formula & symmetry & functional & K0 [GPa] \\
\hline
TiHfZr2 & Cmmm & PET-MAD-S 1.6 (machine-learned potential) & 77 \\